First-principles data

Calculations on cubic Fe7InN2 [#225] with MS-PBEl yield a net magnetic moment of 1.6 μB per atom.
Calculations on tetragonal Cs2FeBrF6 [#139] ((110)-layered antiferromagnetic order) with PBEsol yield a net magnetic moment of 0.0 μB per atom.
Calculations on orthorhombic LiMgFeO3 [#44] (ε_[001] = +0.75%, uniaxial) with PBEsol (remark: doubtful: it relaxed to a cell whose proportions differ from the given one's by over 8%) yield a net magnetic moment of 0.0 μB per atom.
Calculations on rhombohedral CoCrH6 [#148] with AM05 yield a net magnetic moment of 0.4 μB per atom.
With PBEsol, we obtain for tetragonal Y2MnZn4Ga3 [#115] a net magnetic moment of 0.4 μB per atom.
Calculations on monoclinic VNi2Te6 [#12] (at 6 GPa) with HSE12s yield a net magnetic moment of 0.3 μB per atom.
Calculations on rhombohedral Rh3Ni2 [#166] with r²SCAN yield a net magnetic moment of 0.5 μB per atom.
Calculations on Ta2WFe [P4/mmm] (spins ferromagnetic) with LDA yield a net magnetic moment of 0.1 μB per atom.
With PBEsol+SOC, we obtain for CaMnF6 [P312] a net magnetic moment of 0.4 μB per atom.
Calculations on Fe3Pd [Immm] with LDA yield a net magnetic moment of 2.1 μB per atom.
Calculations on trigonal V2Ni12Si7 [#147] (same cell size and shape as Hf2Ni12Si7) with r²SCAN yield a net magnetic moment of 0.3 μB per atom.
Calculations on Sc2MnCuC [P4/mmm] with PBEsol+SOC (remark: not the ground state) yield a net magnetic moment of 0.3 μB per atom.
Calculations on cubic BaCuTiH6 [#216] (ε_[111] = -1%, uniaxial) with PBEsol (remark: doubtful: the cells may differ in a second way, such as a distortion that only some of them made, so their differences needn't come from the stated change) yield a net magnetic moment of 0.1 μB per atom.
With HSE06, we obtain for rhombohedral CaCrF6 [#148] (remark: doubtful: it relaxed to a cell whose proportions differ from the given one's by over 8%) a net magnetic moment of 0.2 μB per atom.
With rVV10+SOC, we obtain for hexagonal MnB2 [#191] (ε_[0001] = -1.2%, uniaxial) a net magnetic moment of 0.0 μB per atom. In experiments on unstrained MnB2 (AlB2 type, P6/mmm), the saturation moment per atom is 0.0633 μB.
With PBEsol, we obtain for orthorhombic CoCu2Pt2Pd4 [#44] a net magnetic moment of 0.4 μB per atom.
With r²SCAN, we obtain for hexagonal MnCrB4 [#191] a net magnetic moment of 0.8 μB per atom.
With PBEsol+SOC, we obtain for cubic Ba2CoSeO6 [#225] a net magnetic moment of 0.3 μB per atom.
Calculations on cubic PuAl3 [#221] ((001) in-plane biaxial strain of +1.5%) with r2SCAN+SOC yield a net magnetic moment of 0.0 μB per atom.
With PBEsol, we obtain for monoclinic Na2ScCrO4 [#10] a net magnetic moment of 0.4 μB per atom.
Calculations on tetragonal CrIr2Ni [#119] with TASK yield a net magnetic moment of 0.0 μB per atom.
Calculations on monoclinic Sr2SnRuO6 [#12] with LAK yield a net magnetic moment of 0.2 μB per atom.
Calculations on trigonal BaMnOsO6 [#149] ((0001) in-plane biaxial strain of -4.5%, no out-of-plane cell relaxation) with r2SCAN-L yield a net magnetic moment of 0.6 μB per atom.
Calculations on tetragonal Ti3Cu4 [#139] (-2.4% [001] uniaxial strain, lateral dimensions fixed) with PBEsol yield a net magnetic moment of 0.0 μB per atom.
With HISS, we obtain for Fe2Co3MnNi2 [Cmmm] (remark: not the ground state) a net magnetic moment of 2.0 μB per atom.
With r2SCAN+D3(BJ), we obtain for triclinic C8H12Cl4N4O2V2 [#2] a net magnetic moment of 0.1 μB per atom.
With HSE06+D3(BJ), we obtain for rhombohedral Cu2MoCl6 [#148] ((0001) in-plane biaxial strain of +1.5%) a net magnetic moment of 0.2 μB per atom.
Calculations on orthorhombic Cr3Au5 [#65] (at 6 GPa) with r²SCAN (remark: not the ground state) yield a net magnetic moment of 1.6 μB per atom.
Calculations on D03-ordered Fe3Al (ε_[110] = +0.75%, uniaxial) with HSE06 yield a net magnetic moment of 2.0 μB per atom. Experiment gives unstrained Fe3Al (Fm-3m) a saturation moment per atom of 1.3 μB.
Calculations on 2H-VS2 [#194] (strained +3.6% in shear between [1-100] and [0001]) with r2SCAN+rVV10 yield a net magnetic moment of 0.3 μB per atom.
Calculations on tetragonal Sr2NiWO6 [#87] (ε_[001] = -2%, uniaxial) with PBEsol yield a net magnetic moment of 0.2 μB per atom.
Calculations on rhombohedral Zr2Mo2CrC5 [#160] with PBEsol yield a net magnetic moment of 0.2 μB per atom.